Formula	Symmetry	Case	Method	Result
tetragonal GaMgPd₄Zn₂	P4/mmm, No. 123	neutral vacant Pd site (VPd), 32-atom cell	AM05	DOS within ~0.4 eV of EF 0.328 states/eV per atom
monoclinic Al₅Mn	P2₁/m, No. 11	substitutional Pb impurity at the Al site (PbAl) (site 4 of 4), 1 in 30	hybrid DFT (HSE06)	DOS within ~0.4 eV of EF 0.323 states/eV per atom
cubic Ga₃RuSc	Pm-3m, No. 221	substitutional Zn impurity at the Ga site (ZnGa) (14-fold site), 1 in 18	MS-PBEl	DOS within ~0.4 eV of EF 0.358 states/eV per atom
trigonal Cu₂GeSnY₂	P3m1, No. 156	neutral vacant Y site (VY) (site 1 of 2), 24-atom cell	hybrid DFT (HSE06)	DOS within ~0.4 eV of EF 0.292 states/eV per atom
CaYPd5Si2	P4/mmm	neutral Pd interstitial, 36-atom cell	DFT (PBEsol)	DOS within ~0.4 eV of EF 0.426 states/eV per atom
rhombohedral La₆O₁₂Sn	R-3, No. 148	neutral interstitial O (Oᵢ), 38-atom cell	DFT (r2SCAN)	DOS within ~0.4 eV of EF 0.815 states/eV per atom
hexagonal Ni₆ScSi₆	P6/mmm, No. 191	substitutional Pt impurity at the Ni site (PtNi), 16.7% Pt	LDA (VWN)	DOS within ~0.4 eV of EF 0.464 states/eV per atom
CsCl-type CuPd	-	substitutional Ta impurity at the Cu site (TaCu), 1 in 16	r2SCAN+SOC	DOS within ~0.4 eV of EF 0.388 states/eV per atom
tetragonal Rh₄Si₂Y	P4₂/mnm, No. 136	substitutional As impurity at the Si site (AsSi), 1 in 8	DFT (PBEsol)	DOS within ~0.4 eV of EF 0.636 states/eV per atom
triclinic Fe₂Ni₃Pd₂Pt₃	P1, No. 1	-	DFT (LDA)	DOS within ~0.4 eV of EF 1.050 states/eV per atom; near-EF spin polarization -39.29 %; largest local spin magnetic moment μ_spin 2.973 μ_B
tetragonal FeSi₂	P4/mmm, No. 123	substitutional Ir impurity at the Si site (IrSi), 1 in 16	r2SCAN+SOC	DOS within ~0.4 eV of EF 0.331 states/eV per atom
Mn5Si3-type Nb₅Si₃	-	substitutional Ni impurity at the Si site (NiSi), 1 in 12	optPBE-vdW	DOS within ~0.4 eV of EF 0.711 states/eV per atom